formula  space group  case  theory  remark  γ_surf [J m-2]
Ba4PdSb2  I-42d, #122  (1 1 2) surface plane  r²SCAN+rVV10  -  0.6
In3GaS4  Pm, #6  (1 0 -2) surface plane  r²SCAN+rVV10  -  0.7
Ca2C3  I-43d, #220  (1 1 1) surface plane  r2SCAN  -  0.9
PbBiTe4  R-3m, #166  (01-18) surface plane  r2SCAN  -  0.3
Ti2Ta2O9  I41/amd, #141  (0 0 1) surface plane  r2SCAN  may be polar  1.0
Bi4WO8Te  P-42m, #111  (1 0 2) surface plane  r2SCAN  may be polar  0.4
SrAl2GeO6  P21/c, #14  (1 1 0) surface plane  r2SCAN  -  0.9
Bi2Po5  R-3m  (10-17) surface  r²SCAN+D4  -  0.3
V2GaC  P63/mmc, #194  (10-10) surface plane  r2SCAN  -  2.1
Fe2Al2SiB6  Cmmm, #65  (0 0 1) surface plane  PBEsol  -  1.8
Ir2Pt6BeSi3  R3m, #160  (10-14) surface plane  r2SCAN  -  2.0
h-BN  P63/mmc, #194  (0001) surface plane  r²SCAN+rVV10  -  0.2
Ba4Pt9Au3  R-3m, #166  (10-14) surface plane  r2SCAN  -  0.9
CoNiBe2  P4/mmm  (310) surface, no spin  r2SCAN  -  3.2
Sc3WN  Pm-3m, #221  (1 0 0) surface plane  r2SCAN  -  1.4
GdYCu2O4  P-3m1, #164  (10-11) surface plane  r2SCAN  -  1.1